Simulation summary

| Crystal | Symmetry | Functional | Remark | Formation energy from the elements [eV per atom] |
|---|---|---|---|---|
| Cu2HgSnSe2S2 | Fmm2 | r2SCAN | - | -0.36 |
| V2Ta3C5 | I4/mmm | r2SCAN+SOC | doubtful: it includes the strain energy of another functional's geometry | -0.64 |
| ordered RbKZnSi0.5Ge0.5 | Amm2 | HSE06 | - | -0.06 |
| SnZn5Sc6 | Cmmm | PBEsol | - | -0.44 |
| ordered Cd0.75Zn0.25S0.25Te0.5Se0.25 | Pm | HSE06 | - | -0.61 |
| LaBaGe2 | Cmcm | MACE-MPA-0 (machine-learned potential) | - | -0.71 |
| ZnW2Ti3 | P4/mmm | PET-OMat-S (machine-learned potential) | - | -0.05 |
| ordered Cd0.75Zn0.25Te0.75Se0.25 | Cm | PET-OMat-S (machine-learned potential) | - | -0.50 |
| Sc4AsTeSe3 | Cm | PET-OMAD-S (machine-learned potential) | - | -1.50 |
| InAg2SbSe4 | Aem2 | r2SCAN | - | -0.31 |
| Rh8IrRuV2 | C2/m | optPBE-vdW | - | -0.26 |
| SnIn2TeO8 | Cmmm | r2SCAN+D3(BJ)-ATM | - | -1.64 |
| FeTaTe2 | P3m1 | rVV10 | - | -0.16 |
| Al3In2P3S3 | Pmm2 | r2SCAN | - | -0.76 |
| SnPb4Se2Te3 | Imm2 | r2SCAN+rVV10 | doubtful: it includes the strain energy of another functional's geometry | -0.50 |
| TaHfGe | P4/nmm | OFR2 | doubtful: it includes the strain energy of another functional's geometry | -0.58 |
| RhPt2Pd8 | C2/m | PET-OMat-S (machine-learned potential) | - | 0.00 |
| ordered KI1.5Br0.5 | C2/m | MACE-MPA-0 (machine-learned potential) | - | -1.16 |
| SnAgYTe3 | P2_1/m | LDA | doubtful: it includes the strain energy of another functional's geometry | -0.65 |
| In4MgCa3 | P4/mmm | HSE06 | doubtful: it includes the strain energy of another functional's geometry | -0.40 |
| NbPtPd4 | Cmmm | PBEsol | - | -0.42 |
| InAl4AgSe8 | P-42m | PBEsol | - | -0.68 |
| Sr4PSbI2 | P2/m | PET-MAD-S 1.6 (machine-learned potential) | - | -1.69 |
| Ga3Ag3Ca | P2_1/m | PBEsol | - | -0.26 |